First-principles data

clean (0001) surface of ruthenium, surface Ru atom (bonded to 9 Ru, and to C and O of the adsorbate; 0.1 Å above the adsorbate-free surface's top heavy atom) beside intact adsorbed MeCHO, coverage 0.99 per nm²
functional: r2SCAN on r2SCAN+rVV10 geometries
remark: at best metastable, as a reacted form is lower
Q<sub>Bader</sub> of Ru (ground state): 0.14 e
final-state Bader charge of Ru, including the core-hole charge: -0.15 e

gaseous ScCl2I, name: dichloroiodoscandium
functional: B2GP-PLYP-D3(BJ)//ωB97X-D3(BJ)
remark: not checked against measurements
vertical ionisation energy (VIE): 9.99 eV
IE_ad: 9.69 eV
adiabatic electron affinity: 1.92 eV

one K atom on free-standing pristine hexagonal bilayer SiO2
functional: RPBE on r2SCAN+rVV10 geometries
remark: the same calculation in r2SCAN+rVV10 missed its lab check
E<sub>b</sub> at the lowest-energy site, relative to the free atom (positive = bound): 0.08 eV
saddle-point energy for permeation relative to the free atom: 1.51 eV

gas-phase reaction Ni(CH2CHCH2)Cp → Ni(CH2CHCH2) + Cp
functional: ωB97M-V//PBE0-D3(BJ)
remark: not checked against measurements; unsure, as CCSD(T) disagrees
ΔH<sub>rxn</sub> at 298 K: 368.1 kJ/mol

bilayer of α-In2Se3-type In2S3 (fourfold side down) in AbBcA BaAcB stacking, sites lettered from the bottom, anions in capitals
functional: rev-vdW-DF2
remark: not checked against measurements; rough, as the gap is nearly or fully closed; a layer's own planes slip at some shifts, so it may keep its form only by symmetry; sensitive to the choice of valence shells
interlayer separation measured between the facing planes of atoms: 2.913 Å

Al/Ta-substituted TiO<sub>2</sub> with the α-PbO<sub>2</sub> crystal structure (1 Ti-site Al and 1 Ti-site Ta per 16 f.u.), lowest arrangement found, stress-free, space group P1
functional: HSE06 on r2SCAN+rVV10 geometries
remark: not checked against measurements; the α-PbO2-type cell's phonons weren't tested
calculated energy gap: 4.24 eV

amorphous Al<sub>2</sub>O<sub>3</sub> with 7.2 OH/nm², reaction [C4H9O3P]H* + MoO2Cl2 → [C4H9O3P]MoOCl2(OH)* at a full inhibitor layer of butylphosphonic acid (bound by BuPO3H2 + OH* → PC4H10O3* + H2O; 5.4 per nm²), 1.11 nm² cell, gas at 10 Pa
functional: transition-state theory on r2SCAN+rVV10
remark: not checked against measurements; an unconfirmed saddle; one patch of a glass that a learned potential made; the product can fall back, so it assumes a further step that takes 1 s; the reference layer relaxed to a lower form; the slab has a lower form; with estimated vibrations
base-10 logarithm of the per-site net rate in s⁻¹ at 250 °C, assuming no competing reactions: -13.4
base-10 logarithm of the per-site net rate in s⁻¹ at 400 °C, assuming no competing reactions: -13.4
base-10 logarithm of the per-site net rate in s⁻¹ at 550 °C, assuming no competing reactions: -13.4

gaseous AlH, name: aluminium monohydride
functional: PBE0-D3(BJ)//ωB97X-D3(BJ)
vertical ionisation energy (VIE): 8.13 eV
IE_ad: 8.13 eV

γ-InSe [R3m], interstitial P
functional: r2SCAN+rVV10
remark: the spin is unsure; a lower state may be missing
unpaired-spin count for q = +1: 0.0
unpaired-spin count for q = 0: 1
unpaired-spin count for q = -1: 0.0
μ_P in the PAW sphere at defect charge state q = 0: 0.30 μ_B

amorphous-phase InGaZnO<sub>4</sub>, O atom (bonded to 1 Ga and 2 Zn; 3.95 Å from the defect) at an O vacancy holding one H (charge -1; as H on metal; the missing O was bonded to 1 In, 1 Ga and 2 Zn; nearest metals Zn at 1.9 Å, Zn at 2.1 Å, In at 2.7 Å, Ga at 2.7 Å and Zn at 3.1 Å)
functional: LAK on r2SCAN geometries
remark: such values missed their lab check; a learned potential made the glass; metals trap two of the electrons, and in HSE06 such forms are almost never as stable as charge +1
nuclear quadrupole coupling constant C_Q of ¹⁷O: 5.54 MHz

one Mg atom on free-standing pristine monolayer h-BN
functional: RPBE on r2SCAN+rVV10 geometries
remark: the same calculation in r2SCAN+rVV10 missed its lab check
E<sub>b</sub> at the lowest-energy site, relative to the free atom (positive = bound): -0.05 eV
saddle-point energy for permeation relative to the free atom: 6.75 eV

amorphous oxide with a metal composition of In:Ga:Zn = 3:1:1, In atom (bonded to 7 O; 3.96 Å from the defect) at an O vacancy holding two H (charge 0; as two H on metals; the missing O was bonded to 2 In and 2 Zn; nearest metals Zn at 1.9 Å, In at 2.2 Å, Zn at 2.5 Å, In at 2.5 Å and Zn at 3.0 Å)
functional: HSE06 on r2SCAN geometries
remark: such values missed their lab check, which had only other elements; a learned potential made the glass; the sign means little, as η is near 1
¹¹⁵In NQCC (C_Q): 155 MHz